Computed values

tetragonal triuranium disilicide in P4/mbm, no. 127 by r2SCAN meta-GGA => formation energy -0.27 eV/atom; vs observed: formation enthalpy = -40.8 kcal/mol (298 K)
tetragonal YCo2B2 in I4/mmm, no. 139 by r2SCAN meta-GGA => formation energy -0.53 eV/atom